PbAs2O6 (P-31m) (on the lattice of CdAs2O6) was studied in DFT-HSE06, where its theoretical band gap equals 3.01 eV.

Within DFT-HSE06, BiGa (P4/nmm) (remark: doubtful: it includes the strain energy of another functional's geometry) is found to have a formation energy of 0.04 eV per atom.

Within PET-MAD-S 1.6 (machine-learned potential), Ga3Mg5Sr2 (Amm2) is found to have a volume of 25.4 Å³ per atom.

Within DFT-HSE06, CaBaN12 (Pm) is found to have a density of 2.746 g/cm³, a mean distance to the nearest neighbour of 1.370 Å, a lattice constant a of 5.477 Å, a lattice constant b of 4.075 Å, a lattice constant c of 9.503 Å and a β of the conventional cell of 99.93 °.

V4WSc (F-43m) was studied in PET-OMAD-S (machine-learned potential) (remark: without LO-TO splitting), where its highest zone-center phonon frequency equals 363 cm⁻¹.

CaCuZn2Sn (Fmm2) was studied in DFT-HSE06, where its volume equals 20.6 Å³ per atom.

Within DFT-r2SCAN, half-Heusler SnCoV is found to have a volume of 16.0 Å³ per atom.

Within HISS+SOC, Al4NiLaGe2 (R-3m) is found to have a density of states within about 0.2 eV of the Fermi level of 0.158 states/eV per atom.

Within PBEsol+SOC, Ni3PdCr2P3 (Amm2) is found to have a density of states within about 0.4 eV of the Fermi level of 0.694 states/eV per atom, a largest spin moment on one atom of 2.063 μB and a largest orbital moment on one atom, in size of 0.021 μB.

Within r2SCAN+SOC, MoSe3 (Imma) is found to have a density of states within about 0.4 eV of the Fermi level of 0.653 states/eV per atom.

Within PET-OMAD-S (machine-learned potential), AlBN2 (Pmn21) is found to have a volume of 8.0 Å³ per atom.

Within DFT-PBEsol, GaRbSbH (P3m1) (remark: doubtful: two programs disagree under PBEsol) is found to have a static dielectric constant of 12.5.

CuNiSr2Sb2 (P-6m2) (-2.4% biaxial strain in the (0001) plane) was studied in DFT-HSE06, where its theoretical band gap equals 0.00 eV.

Sc2MoAl2Ga (C2/m) was studied in DFT-PBEsol, where its volume equals 17.5 Å³ per atom.

fluorite-type LaH2 (Fm-3m) (+2% biaxial strain in the (110) plane) was studied in DFT-PBEsol, where its electron-phonon coupling constant λ equals 0.199 and its electrons' mean free path at 300 K equals 10.26 nm.

ZnCu2GeTe4 (I-42m) was studied in DFT-PBEsol, where its volume equals 26.6 Å³ per atom.

CuMoFr2I6 (Fm-3m) was studied in PBEsol+U (remark: not the ground state; doubtful: the gap is so narrow that the bands may be crossed or inverted), where its theoretical band gap equals 0.04 eV.

Within DFT-PBEsol, delta-WN is found to have an elastic constant C33 of 741.3 GPa, an elastic constant C44 of 122.1 GPa, a Poisson's ratio (Hill average) of 0.315, a longitudinal speed of sound in a polycrystal of 6.256 km/s, a transverse speed of sound in a polycrystal of 3.254 km/s and an elastic Debye temperature of 501.5 K.

Within DFT-HSE06, orthorhombic Cu3Ge (+0.75% biaxial strain in the (001) plane) is found to have a theoretical band gap of 0.00 eV.

BaRbAs (F-43m) was studied in DFT-PBEsol, where its shear modulus (Hill average) equals 9.32 GPa, its Young's modulus (Hill average) equals 24.59 GPa, its elastic constant C11 equals 41.94 GPa, its elastic constant C12 equals 12.96 GPa and its elastic constant C44 equals 6.89 GPa.

Within PET-OMAD-S (machine-learned potential), V2LaSi2C (P4/mmm) is found to have an elastic constant C44 of 92.18 GPa, a Poisson's ratio (Hill average) of 0.240, a longitudinal speed of sound in a polycrystal of 6.789 km/s, a transverse speed of sound in a polycrystal of 3.973 km/s and an elastic Debye temperature of 532.1 K.

Within SevenNet-l3i5 (machine-learned potential), AlCu2Mo (P2/m) (remark: without LO-TO splitting) is found to have a highest zone-center phonon frequency of 358 cm⁻¹.

Within evGW0@r2SCAN, Cd3MgSe4 (P3m1) is found to have a theoretical band gap of 2.06 eV.

Within rVV10, Sn2HfS2Se4 (P3m1) is found to have a lowest optical phonon at the zone centre (negative if imaginary) of 18.10 cm⁻¹.

Within DFT-PBEsol, Cu5S2SeTe2 (R3m) is found to have a formation energy of -0.09 eV per atom.

Within DSH, B2PAs (P-4m2) is found to have a theoretical band gap of 1.80 eV.

SnInAu2Sb2 (R3m) was studied in DFT (LDA), where its density of states within about 0.2 eV of the Fermi level equals 0.446 states/eV per atom.

Zn2Au4HfMg (P4/mmm) was studied in HISS, where its theoretical band gap equals 0.00 eV.

Within DFT-PBEsol, SnCdLi2S4 (I-42m) is found to have an elastic constant C13 of 32.04 GPa, an elastic constant C33 of 45.39 GPa, an elastic constant C44 of 20.14 GPa, a Poisson's ratio (Hill average) of 0.326, a longitudinal speed of sound in a polycrystal of 4.207 km/s and a transverse speed of sound in a polycrystal of 2.136 km/s.

Within HISS, AlZr3C (Pm-3m) is found to have a bulk modulus of 153 GPa.

Within DFT-PBEsol, VLi3Se4 (P-43m) is found to have an elastic constant C44 of 1.68 GPa, a Poisson's ratio (Hill average) of 0.323, a longitudinal speed of sound in a polycrystal of 2.374 km/s, a transverse speed of sound in a polycrystal of 1.215 km/s and an elastic Debye temperature of 132.7 K.

Within rev-vdW-DF2, InZnHfSc (P4mm) is found to have a volume of 19.7 Å³ per atom.